Calculated properties

Formula	System	Theory	Remark	Result
Ge(110), with one H on each top Ge atom	etch step (*Ge)(*GeH)2Ge(OH) + H2O(g) + NH3(g) → (*GeH)2Ge(OH)2 + *GeH + NH3(g) (H2O breaking the Ge-Ge back bond, with NH3 as the proton's relay), 1.36 nm² cell	r2SCAN+rVV10	the saddle covers only a later part of the step	outward dipole moment of the cell at the TS relative to the unreacted surface 0.17 e Å; q_Hirshfeld(reacting O, TS) -0.32 e; q_Hirshfeld(reacting N, TS) -0.17 e
dimerized silicon (100)-(2×1) with one Si–H bond per dimer atom	reaction Si-H* + Zr(MeCp)2Me(OMe) → Si-Zr(MeCp)2(OMe)* + CH4 (ligand exchange on a hydrogen-ended surface), slab area 1.18 nm² per cell	r2SCAN+rVV10	-	μ_after − μ_before for the surface in this step (per cell, outward component, without any gaseous product) 0.80 e Å
bare Si₀.₅Ge₀.₅(100) in the p(2×2) buckled-dimer reconstruction	etch step (*Ge)2(*SiCl)GeCl → the surface without it + GeCl2(g) (GeCl2 leaving, with its neighbour's Cl; once the site has reacted with 1 Cl2), supercell cross-section 1.22 nm²	r2SCAN+rVV10	for the first to leave a perfect terrace; one random arrangement of the alloy	Δμ⊥ per cell (outward positive, post-step minus pre-step surface, any gas product gone) 0.26 e Å